First-principles data

With transition-state theory on RPBE with r2SCAN+rVV10's prefactor, we obtain for a single Fe adatom at an A step (with a square microfacet) of Ir(111) (remark: the same calculation in r2SCAN+rVV10 missed its lab check on barriers) a hopping rate per path along the step edge, at its foot, at 25 °C of 0.84 s⁻¹, a hopping rate per path along the step edge, at its foot, at 100 °C of 320 s⁻¹, a hopping rate per path along the step edge, at its foot, at 250 °C of 280000 s⁻¹ and a hopping rate per path along the step edge, at its foot, at 400 °C of 1.2e+07 s⁻¹.

With transition-state theory on r2SCAN+rVV10 with PBEsol's prefactor, we obtain for a single Zr adatom at a close-packed step of V(110) (remark: this method missed its lab check on barriers; the search for paths was incomplete; the program warned about an electronic state) a hopping rate per path along the step edge, at its foot, at 25 °C of 640000 s⁻¹, a hopping rate per path along the step edge, at its foot, at 100 °C of 1.3e+07 s⁻¹, a hopping rate per path along the step edge, at its foot, at 250 °C of 4.1e+08 s⁻¹ and a hopping rate per path along the step edge, at its foot, at 400 °C of 2.7e+09 s⁻¹.

With transition-state theory on RPBE, we obtain for a single In adatom at a close-packed step of Ni(100) (remark: the same calculation in r2SCAN+rVV10 missed its lab check on barriers) a hopping rate per path along the step edge, at its foot, at 25 °C of 1.6e+09 s⁻¹, a hopping rate per path along the step edge, at its foot, at 100 °C of 6.4e+09 s⁻¹, a hopping rate per path along the step edge, at its foot, at 250 °C of 3.2e+10 s⁻¹ and a hopping rate per path along the step edge, at its foot, at 400 °C of 7.9e+10 s⁻¹.

With transition-state theory on RPBE with PBEsol's prefactor, we obtain for an isolated Zn adatom at the A-type step (square microfacet) of Ru(0001) (remark: the same calculation in r2SCAN+rVV10 missed its lab check on barriers) a hopping rate per path along the step edge, at its foot, at 25 °C of 910000 s⁻¹, a hopping rate per path along the step edge, at its foot, at 100 °C of 2e+07 s⁻¹, a hopping rate per path along the step edge, at its foot, at 250 °C of 6.8e+08 s⁻¹ and a hopping rate per path along the step edge, at its foot, at 400 °C of 4.8e+09 s⁻¹.

With transition-state theory on PBEsol with r2SCAN+rVV10's prefactor, we obtain for a single Al adatom at an A step (with a square microfacet) of Zn(0001) (remark: the same calculation in r2SCAN+rVV10 missed its lab check on barriers; the adatom is metastable, as it's lower once it enters or rearranges the surface) a hopping rate per path along the step edge, at its foot, at 25 °C of 4.6e+09 s⁻¹, a hopping rate per path along the step edge, at its foot, at 100 °C of 1.8e+10 s⁻¹, a hopping rate per path along the step edge, at its foot, at 250 °C of 8.9e+10 s⁻¹ and a hopping rate per path along the step edge, at its foot, at 400 °C of 2.1e+11 s⁻¹.

With transition-state theory on r2SCAN+rVV10 with RPBE's prefactor, we obtain for a single Ti adatom at a close-packed step of fcc Co(100) (remark: this method missed its lab check on barriers; only a scale, as the barrier is under 3 kT) a hopping rate per path along the step edge, at its foot, at 250 °C of 1.7e+11 s⁻¹ and a hopping rate per path along the step edge, at its foot, at 400 °C of 3.1e+11 s⁻¹.

Calculations on Rh/Pd(111) (single adatom, B step, triangular microfacet) with transition-state theory on PBEsol (remark: the same calculation in r2SCAN+rVV10 missed its lab check on barriers; the adatom is metastable, as it's lower once it enters or rearranges the surface) yield a hopping rate per path along the step edge, at its foot, at 25 °C of 4700 s⁻¹, a hopping rate per path along the step edge, at its foot, at 100 °C of 260000 s⁻¹, a hopping rate per path along the step edge, at its foot, at 250 °C of 2.5e+07 s⁻¹ and a hopping rate per path along the step edge, at its foot, at 400 °C of 3.1e+08 s⁻¹.

Calculations on a single Cr adatom at a B step (with a triangular microfacet) of Rh(111) with transition-state theory on PBEsol (remark: the same calculation in r2SCAN+rVV10 missed its lab check on barriers; the search for paths was incomplete; a saddle lies slightly off the traced path) yield a hopping rate per path along the step edge, at its foot, at 25 °C of 5.7e+07 s⁻¹, a hopping rate per path along the step edge, at its foot, at 100 °C of 4.4e+08 s⁻¹, a hopping rate per path along the step edge, at its foot, at 250 °C of 4.5e+09 s⁻¹ and a hopping rate per path along the step edge, at its foot, at 400 °C of 1.6e+10 s⁻¹.